[DFT (PBEsol)] zircon LuVO4, 6 GPa: theoretical smallest direct gap = 2.950 eV [expt.: LuVO4 (I41/amd) at ambient pressure: band gap = 3.8 eV (single crystal)]